Formula & Symmetry & System & Functional & Remark & Result \\
\hline
the aqueous cleavage of the Al-N bond of AlF2(H2O)-NHAl(OH)2(H2O) (a cluster model of AlN) by H3PO4 & - & 3 further explicit waters, etchant at 1 mol/L, a path on which the metal first binds the new group & ωB97M-V/C-PCM//B3LYP-D4 & this method missed its lab check; rough, as its top isn't a saddle; the metal has fewer neighbors than in many solids, so may react far more easily than its film; the metal may hold too few waters; ωB97M-V's barriers on metals are below measured ones; forms with a further bridge, which can be much lower, were left out & effective activation Gibbs energy at 25 °C (maximum rise above the lowest preceding minimum, reactants included) 47.5 kJ/mol; per-bond log10 TST rate (rate in s⁻¹) for 1 M etchant at T = 25 °C 4.5 \\
Al adatom adsorbed above the outer S atomic plane of free-standing monolayer Janus 2H-MoSSe & - & - & r²SCAN+rVV10+SOC & depends on the cell's size; a carrier spreads over the cell; such values missed their lab check & donor level (+/0) above E$_{v}$ 1.19 eV; donor level (+/0) below E$_{c}$ 0.41 eV; (+1/0) charge transition level relative to the vacuum level -4.62 eV \\
α-quartz GeO$_{2}$ & - & Y substitutional on Ge next to an Y substitutional on Ge (YGe–YGe), charge -1, spin 1/2, about C1 symmetry, nucleus: Y with 7 O at 2.09 to 3.01 Å, part of the defect, 4.74 Å from the atom with the most spin & HSE06 & this charge is never the stable one; the isotropic part lacks core polarization & ⁸⁹Y principal hyperfine coupling constant (smallest in magnitude) -1.19 MHz; yttrium-89 principal hyperfine coupling of intermediate magnitude -1.21 MHz; largest-magnitude principal value of the ⁸⁹Y hyperfine tensor -2.43 MHz \\
Nb(110) + 3.3 S/nm² (adsorbed on the bare surface) & - & reaction 1/2 S2(g) → S(surface), cell area 0.92 nm² & rev-vdW-DF2//r²SCAN+rVV10 & r2SCAN+rVV10 missed its lab check & average reaction energy from zero to this coverage -4.15 eV; mean reaction energy between 1.1 nm⁻² and this coverage -4.16 eV \\
monoclinic O$_{2}$Zr & P2$_{1}$/c & Ga substitutional on Zr (GaZr), charge 0, spin 1/2, about C1 symmetry, nucleus: O with 1 Ga at 1.91 Å and 2 Zr at 2.03 to 2.15 Å, 2.74 Å from the atom with the most spin & PBEsol on HSE06 geometries & a lower, rearranged state exists & Fermi contact hyperfine coupling a$_{iso}$ of ¹⁷O -3.76 MHz; axial component of the ¹⁷O hyperfine tensor, (A∥ − A$_{iso}$)/2 -8.59 MHz; e²qQ/h for ¹⁷O -1.83 MHz; Voronoi spin population of the atom 0.053 electrons \\
V-doped Cu Σ5 (210)[001] symmetric tilt grain boundary (fcc) & - & 0.86 nm² per solute atom & GGA-PBEsol & only its sign in r2SCAN was checked against measurements & Rice-Wang change in cleavage work per impurity atom (negative when embrittling), impurity at its minimum-energy site on either cleaved surface -0.09 eV \\
RuSi & Pm-3m & Ag on Si's site & RPBE on r²SCAN geometries & not checked against measurements; may not be converged with the cell's size & heat of solution of silver (references: bulk Ag and bulk Si) 2.27 eV \\
CH$_{3}$ adsorbed on (112)-oriented, Si-terminated tetragonal MoSi$_{2}$ after prior adsorption of 5.6 I atoms/nm² & - & A = 1.24 nm² & rev-vdW-DF2 & this method missed its lab check on clean surfaces; the surface itself rearranges; the search may have missed a lower arrangement of the layer & E$_{ad}$ (negative = bound) -2.07 eV; shift in adsorption energy vs. the clean surface (positive if weaker) 0.77 eV \\
a-GaZnO (Ga:Zn = 2:1) & - & Ga atom (neighbours O at 1.83, 1.85 and 1.93 Å; nearest metal Zn at 2.96 Å; 1.9 Å from the defect) with the most spin in its sphere at an O vacancy holding one H (charge 0; as H on metal; the missing O was bonded to 2 Ga and 1 Zn; nearest metals Ga at 1.7 Å, Ga at 1.9 Å, Zn at 2.0 Å, Zn at 3.1 Å and Ga at 3.3 Å) & HSE06 on r²SCAN geometries & not checked against measurements; a learned potential made the glass; it may ionize in a larger cell; this method's Ga and In couplings were 30 to 70% too small in two measured radicals; the isotropic part lacks core polarization; this form is never the stable one in HSE06 & ⁶⁹Ga isotropic hyperfine coupling constant 3020 MHz; principal value of A(⁶⁹Ga) with the smallest magnitude 2937 MHz; ⁶⁹Ga hyperfine principal value (intermediate in magnitude) 2940 MHz; principal ⁶⁹Ga hyperfine coupling constant of largest magnitude 3182 MHz \\
SiO$_{2}$(101) (α-cristobalite, 4.9 single silanols/nm²) & - & reaction O-AlMe(OiPr)* + H2 → O-AlH(OiPr)* + CH4 (co-reactant's ligand exchange; following O-H* + AlMe2(OiPr) → O-AlMe(OiPr)* + CH4; the grafted Al is bonded to one O and one OH of the surface), simulation cell of area 1.63 nm² & HSE06-D3(BJ)//r²SCAN+rVV10 & r2SCAN+rVV10 missed its lab check on barriers & E$_{act}$ (adsorbed reactants → TS) 1.94 eV; ΔE‡ relative to separated reactants 1.85 eV; reverse barrier from the adsorbed products 2.25 eV; maximum rise in energy from any state to a later one on the full reaction and desorption profile 1.94 eV \\
am-In$_{2}$O$_{3}$ & - & In atom (bonded to 5 O; 3.86 Å from the defect) at interstitial H (charge -1; as H on metal; nearest metals In at 1.9 Å, In at 2.0 Å, In at 2.8 Å, In at 3.3 Å and In at 3.6 Å) & HSE06 on r²SCAN geometries & such values missed their lab check, which had only other elements; a learned potential made the glass; usually not the lowest form at this charge & C_Q (e²qQ/h) of ¹¹⁵In 98 MHz \\
hafnon (HfO$_{4}$Si) & - & H in an interstitial position next to a La substitutional on Hf (H$_\text{i}$–La$_\text{Hf}$), minimum-energy configuration at every charge state & HSE06 & the supercell may bias an open shell's anisotropy; not checked against measurements & CTL (+1/0) referenced to the valence band edge, cell volume changed hydrostatically by -1.5% 0.276 eV; CTL (+1/0) referenced to the valence band edge, cell volume changed hydrostatically by +1.5% 0.255 eV; Fermi level above E$_{V}$ at which the stable charge state changes between +1 and 0, with -2% biaxial strain in the (001) plane 0.472 eV; Fermi level above E$_{V}$ at which the stable charge state changes between +1 and 0, for the lowest-energy defect orientation at -1% strain under uniaxial stress along [100] 0.310 eV; Fermi level above E$_{V}$ at which the stable charge state changes between +1 and 0, for the lowest-energy defect orientation at +1% strain under uniaxial stress along [100] 0.216 eV \\
monoclinic HfO$_{2}$ & P2$_{1}$/c & In substitutional on Hf next to an In substitutional on Hf (InHf–InHf), charge -1, spin 1/2, about C1 symmetry, nucleus: In with 7 O at 2.11 to 2.31 Å, part of the defect, 2.19 Å from the atom with the most spin, mean of 2 alike & HSE06 & this charge is never the stable one; the isotropic part lacks core polarization & isotropic hyperfine coupling constant a$_{iso}$ for ¹¹⁵In -69.9 MHz; ¹¹⁵In anisotropic HF coupling A$_{aniso}$ (A∥ = A$_{iso}$ + 2A_aniso) -1.36 MHz \\
SiH$_{4}$(ads) → SiH$_{3}$(ads) + H(ads) on acetylacetonate-covered Ru(10-15) (1.8 ligands/nm²) & - & 1.69 nm² cell, acac: acetylacetonate & optB88-vdW//rev-vdW-DF2 & not checked against measurements; an adsorbed state may be short-lived; it may split as it lands & reaction energy at infinite separation of the adsorbed species -0.28 eV \\
Sb-doped InAs (F-43m, 5.6×10²⁰ cm⁻³, 3.12% of As sites substituted) & - & ordered array of neutral impurities with -43m local symmetry, at the pure host's r2SCAN+rVV10 lattice parameters & r²SCAN & not checked against measurements & average Sb nearest-neighbor distance 2.768 angstrom; displacement of the Sb atom from its ideal lattice site 0.00 angstrom; average first-nearest-neighbor (1NN) distance at the host site prior to substitution 2.634 angstrom \\
zinc-blende AsGa & F-43m & Cr substitutional on Ga (CrGa), charge -1, spin 2, about Cs symmetry, nucleus: As with 3 Ga at 2.41 to 2.44 Å and 1 Cr at 2.48 Å, 2.48 Å from the atom with the most spin & PBEsol on HSE06 geometries & the isotropic part lacks core polarization; in a test radical the isotropic part was over 25% off the all-electron value & ⁷⁵As isotropic hfcc -31.8 MHz; ⁷⁵As anisotropic hyperfine constant b (A∥ = a + 2b) -6.84 MHz \\
AlF adsorbed on Al-terminated D023-ZrAl$_{3}$(110) & - & - & detailed balance with unit sticking on RPBE//rev-vdW-DF2 & the same calculation in rev-vdW-DF2 missed its lab check on binding energies & common logarithm of the desorption rate coefficient k$_{des}$ in s⁻¹ at 200 °C 0.1; common logarithm of the desorption rate coefficient k$_{des}$ in s⁻¹ at 300 °C 2.8; common logarithm of the desorption rate coefficient k$_{des}$ in s⁻¹ at 400 °C 4.6 \\
ZrCl$_{4}$ on Si(100)-(2×1) with each dimer atom capped by a single Br & - & molecularly adsorbed at 0.85 per nm² & r²SCAN+rVV10 & - & Bader net charge on the adsorbed molecule or its fragments -0.01 e; vacuum level shift ΔE$_{vac}$ due to adsorption 0.17 eV \\
aqueous species Ce(C$_{2}$H$_{4}$NO$_{2}$)(H$_{2}$O)$_{6}$²⁺ & - & dodecahedral, doublet, ligand bound by 1 O on N and 1 carbonyl O, protonated at amide N; ligand, in any protonation state: acetohydroxamate & ωB97M-V/SMD//B3LYP-D4 with 12 explicit outer waters & - & Σq_IAO(outer H2O) 0.38 e \\
bond-breaking step H$_{2}$O* → OH* + hydrogen adatom on iridium (111) with a preadsorbed CH$_{2}$CHCH$_{2}$ density of 2.9 nm⁻² & - & A = 1.03 nm² & rev-vdW-DF2 & this method missed its lab check on clean surfaces' barriers; any barrier to entering the layer is left out & saddle-point energy with respect to the gaseous reactant 0.25 eV \\
hydroxylated (0001) surface of wurtzite ZnO with 5.6 bridging OH groups per nm² & - & surface Zn atom (bonded to 4 O, and to F of the adsorbate; 1.0 Å below the adsorbate-free surface's top heavy atom) beside reacted NF3 (split into NO (with O from the slab, on O) and 3 × F (on Zn)), surface concentration Γ = 0.92 nm⁻² & r²SCAN on r²SCAN+rVV10 geometries & the slab has an unscreened polarization field; other products may be lower & ground-state q$_{Bader}$(Zn) 1.39 e; final-state Bader charge of Zn, including the core-hole charge 1.98 e \\
sapphire (Al$_{2}$O$_{3}$) & - & Zn substitutional on Al next to a C substitutional on Al (ZnAl–CAl), charge +1, spin 1/2, about C1 symmetry, nucleus: Al with 6 O at 1.86 to 1.96 Å, 1.91 Å from the atom with the most spin & r²SCAN on HSE06 geometries & - & aluminum-27 nuclear quadrupole coupling eQV_zz/h 1.87 MHz; Voronoi spin population of the atom -0.006 electrons \\
InP & F-43m & Cu_i at the P core of the full 60° dislocation, Burgers vector 1/2⟨110⟩, line along ⟨110⟩, glide plane (111), core structure: glide set, with a 5/7 ring and a single period, one defect per 16.7 Å of line & r²SCAN & - & nearest-neighbor distance of Cu at the dislocation core, charge state +1 2.20 angstrom; Löwdin atomic charge of Cu at the dislocation core (defect charge state +1) 0.74 e; core-centre distance of the minimum-energy site, charge +1 0.9 angstrom; excess Voronoi cell volume in the defect-free core at its preferred segregation site (charge state +1) -2.6 % \\
S at the coincidence interface of Ru(0001) with N-terminated TiN(111) & - & substituting for Ru 1.4 Å from the interface plane, one solute atom per 1.01 nm², matched at 16:13 surface cells, rotated by 13.9°, TiN strained by 0.3% and 0.3% & r²SCAN & not checked against measurements; an idealized interface, with no sites tried inside the TiN & E$_{seg}$ vs. substitutional solute in bulk Ru (E$_{seg}$ < 0: segregation favored) -1.88 eV \\
reaction Si3H8* + Cl* → SiH3SiH2SiH2* + HCl* on Ni-terminated δ-Ni2Si(100) (axes b < a < c) precovered with 5.7 Cl per nm² & - & A = 1.05 nm² & rev-vdW-DF2 & not checked against measurements; an adsorbed state may be short-lived; it may split as it lands; an adsorbate has partly split & reaction energy at infinite separation of the adsorbed species -0.06 eV \\
HfO$_{4}$Zr & Pc & Cr substitutional on Hf (CrHf), polar orthorhombic phase, Hf and Zr in alternate (001) planes, charge 0, spin 1, about C1 symmetry, nucleus: O with 1 Cr at 1.79 Å, 1 Hf at 2.32 Å and 1 Zr at 2.32 Å, 1.79 Å from the atom with the most spin & HSE06 & - & Fermi contact hyperfine coupling a$_{iso}$ of ¹⁷O 5.26 MHz; axial component of the ¹⁷O hyperfine tensor, (A∥ − A$_{iso}$)/2 -7.82 MHz; e²qQ/h for ¹⁷O 4.34 MHz; EFG asymmetry parameter η 0.38; Voronoi spin population of the atom -0.058 electrons; s-projected spin magnetization within the atom's PAW sphere -0.002 electrons \\
CSi & F-43m & uniaxial tension along [100] superimposed on a constant hydrostatic pressure of 4 GPa, other stress components relaxed, stress and strain relative to the hydrostatic state & r²SCAN & - & transverse strain along [010] at 30% tensile strain -2.1 %; transverse strain along [010] at 32.5% tensile strain -1.9 %; transverse strain along [010] at 35% tensile strain -2.0 %; transverse strain along [010] at 37.5% tensile strain -2.1 %; transverse strain along [010] at 40% tensile strain -2.6 % \\
substitutional Zn on the Ta site in amorphous TaB$_{2}$ & - & mean across local environments, one per site & RPBE on r²SCAN geometries & not checked against measurements; a learned potential made the glass; only 2 sites gave a value; sites were chosen for an easy hop of the host's atom & binding energy to a neighboring Ta vacancy (positive = attractive) 0.17 eV \\
amorphous In-Ga-Zn oxide (In:Ga:Zn = 3:2:1) & - & Zn atom (neighbours O at 2.01, 2.02, 2.04, 2.15 and 2.22 Å; nearest metal Ga at 2.96 Å; 3.84 Å from the defect) at an O vacancy (charge +2; the missing O was bonded to 1 In and 2 Ga; nearest metals Ga at 1.7 Å, In at 2.3 Å, Ga at 2.9 Å, Ga at 3.0 Å and In at 3.5 Å) & HSE06 on r²SCAN geometries & such values missed their lab check; a learned potential made the glass & ⁶⁷Zn quadrupole coupling C_Q (eQV_zz/h) 19.5 MHz; EFG asymmetry parameter η 0.81 \\
hydroxylated MgO(111), with 13.1 bridging OH per nm² & - & gain peak (mostly the O-H stretch of OH bonded to three Mg) in the infrared difference spectrum (after less before, reacting groups only, field normal to the surface, 20 cm-1 line width) of the step O-H* + Hf(NMe2)4 → O-Hf(NMe2)3* + HNMe2, 0.9 nm² cell & r²SCAN+rVV10 & such values missed their lab check in r2SCAN+rVV10; the product may have lower forms & wave number (harmonic) 3866 cm⁻¹ \\
La$_{2}$Si$_{2}$O$_{7}$ in non-crystalline form & - & reaction La-O + H2S → La-SH + H-O of one molecule with one La-O bond, attack at the La of one LaO6 unit, on a typical 2.43 Å bond whose leaving O is linked to 1 Si and 2 La at 116° and 136° to it & PBE0-D3(BJ) on r²SCAN+rVV10 geometries & barely checked against measurements; a learned potential made the glass; other bonds change too; probably about 0.2 eV too low, to judge by coupled cluster on molecules; the search is unsure in glasses with a metal; the attacked bond doesn't fully break; a higher saddle may lie on the way & energy of the activated complex relative to the free gas and the bare glass 1.35 eV; E$_{TS}$ − E(lowest state of the molecule beside the bond) 0.70 eV \\
p(2×1)-O/W(110) (0.5 ML, threefold hollow) & - & surface W atom (bonded to O and 10 W, and to Zn of the adsorbate; 1.2 Å below the adsorbate-free surface's top heavy atom; one of 2 alike) beside the adsorbed product of the step ZnEt2 → ZnEt* + Et*, surface concentration Γ = 0.88 nm⁻² & r²SCAN+rVV10 & the product may have lower forms & W–O bond length 2.08 angstrom; shortest W–W bond length 2.64 angstrom; upper end of the W–W bond-length range 3.22 angstrom; r(W_surf–Zn_ads) 2.81 angstrom \\